First-principles data

Crystal; Functional; Result
SiI3CH3 adsorbate on a Mo/Si-terminated (110) slab of tetragonal MoSi2; rev-vdW-DF2; "ΔZPE of adsorption 0 eV; Bader net charge Q_ads -0.58 e; ΔΦ upon adsorption (1 adsorbate per 1.25 nm²) -0.06 eV; top harmonic vibrational frequency of the adsorbed species 3028 cm⁻¹"
Al(CH3)2F adsorbate on Mo(321); rev-vdW-DF2; "ΔZPE of adsorption -0.01 eV; Bader net charge Q_ads -0.32 e; ΔΦ upon adsorption (1 adsorbate per 1.11 nm²) -0.21 eV; top harmonic vibrational frequency of the adsorbed species 3000 cm⁻¹"